Task: estimate the optB88-vdW result for Sn₄HfSe₁₀ in #164.
Answer: mean electron mass 0.45 electron masses

Q: What does DFT-PBEsol give for CsRbS in R-3m?
A: The mean electron mass is 0.34 electron masses.

Task: estimate the r²SCAN+D3(BJ)+SOC result for Cs3H2F in P-3m1 (remark: doubtful).
Answer: mean electron mass 0.58 electron masses

Task: estimate the DFT (LDA) result for Al₈P₇As in #160.
Answer: mean electron mass 0.32 electron masses

Q: What does DFT-r2SCAN give for Ag3AuTe2 in R32 (remark: doubtful)?
A: The mean electron mass is 0.32 electron masses.

Task: estimate the DFT-r2SCAN result for AgLi₂PS₄ in #121.
Answer: mean electron mass 0.68 electron masses

Q: What does DFT-r2SCAN give for MgP₂O₆ in #12?
A: The mean electron mass is 0.47 electron masses.

Q: What does DFT-r2SCAN give for RhRbTe₂ in #166?
A: The mean electron mass is 0.23 electron masses.

Task: estimate the DFT-r2SCAN result for BiInS₂ in #160.
Answer: mean electron mass 0.45 electron masses

Q: What does DFT-r2SCAN give for In₂SSe₂ in #109?
A: The mean electron mass is 0.24 electron masses.

Q: What does DFT-HSE06 give for HfTiS₃Se in #156?
A: The mean electron mass is 0.68 electron masses.

Q: What does DFT (LDA) give for Sn₂CdZnP₃Sb in #1 (remark: doubtful: the gap is so narrow that the bands may be inverted)?
A: The mean electron mass is 0.04 electron masses.

Q: What does DFT-r2SCAN give for NbRuBi in F-43m?
A: The mean electron mass is 0.32 electron masses.

Task: estimate the DFT-r2SCAN result for PdGeS₄ in #10.
Answer: mean electron mass 0.36 electron masses

Task: estimate the DFT-PBEsol result for ZnMgCa₄P₂As₂ in #8.
Answer: mean electron mass 0.33 electron masses

Q: What does DFT-PBEsol give for BiTlNa₂IBr₅ in #1 (remark: doubtful)?
A: The mean electron mass is 0.81 electron masses.